DFT results

## gaseous SbH2(OSiMe3), name: dihydrido(trimethylsiloxo)antimony
ωB97X-D3(BJ) results
Sb–H distance (center to ligand): 1.716 Å
distance between the antimony and oxygen atoms: 1.947 Å
θ(H–Sb–H): 90 deg
minimum H-Sb-O angle: 96 deg
maximum bond angle θ(H-Sb-O): 97 deg